Simulation summary

## zinc-blende aluminum phosphide (space group F-43m, no. 216), [110] axis strained uniaxially by +1.2%
PET-OMat-S+D3(BJ) (machine-learned potential) results
lowest optical phonon at the zone centre (negative if imaginary): 438.7 cm⁻¹

## half-Heusler ZrNiSn (space group F-43m), -2% biaxial strain in the (001) plane
DFT (LDA) results
lowest optical phonon at the zone centre (negative if imaginary): 196.6 cm⁻¹

## α-nickel(II) sulfide (space group P6_3/mmc, no. 194), [1-100] axis strained uniaxially by -1%
DFT (PBEsol) results
lowest optical phonon at the zone centre (negative if imaginary): 90.30 cm⁻¹

## cubic ordered Ge2.5Si0.5N4 (space group F-43m, no. 216)
PET-MAD-S 1.6+D3(BJ) (machine-learned potential) results
lowest optical phonon at the zone centre (negative if imaginary): 155.0 cm⁻¹